DFT results

r²SCAN gives the (10-12) surface of TiRe4OsN2 (space group P-6m2) a surface energy of 3.31 J/m2.